{"formula": "HfMg3Sc4", "sg": "P4/mmm, tetragonal", "xc": "HISS", "density of states N(E) averaged over approximately E_F ± 0.2 eV [states/eV per atom]": 0.572}
{"formula": "Cd2Mg3O5", "sg": "C2/m, monoclinic", "xc": "DD-r2SCANH", "theoretical direct band gap [eV]": 4.476}
{"formula": "Li2TlAsI6", "sg": "R-3", "case": "+1% uniaxial strain along [0001]", "xc": "r2SCAN+SOC", "strain energy per atom [meV per atom]": 0.143, "uniaxial stress (+ tensile, − compressive) [GPa]": 0.121}
{"formula": "AlIn3N5Sc", "sg": "R3m, rhombohedral", "xc": "BLYP", "effective mass of electrons [m_0]": 0.15}
{"formula": "SnTe4Ti", "sg": "P2/m, monoclinic", "case": "at 1.5 GPa", "xc": "rVV10", "cell volume per atom [Å^3/atom]": 30}
{"formula": "AsP3Te6", "sg": "Cm, monoclinic", "xc": "rVV10", "B_0 [GPa]": 28}
{"formula": "SrHg3Ga", "sg": "I4mm", "case": "-0.75% uniaxial strain along [100]", "xc": "HSE06", "density of states N(E) averaged over approximately E_F ± 0.2 eV [states/eV per atom]": 0.368, "strain energy per atom [meV per atom]": 0.268, "uniaxial stress (+ tensile, − compressive) [GPa]": -0.462}
{"formula": "MoSe4Zr", "sg": "Pmmn, orthorhombic", "case": "on the lattice of ZrMoS4", "xc": "rVV10", "lowest zone-center optical phonon frequency (negative if imaginary) [cm⁻¹]": 26.07}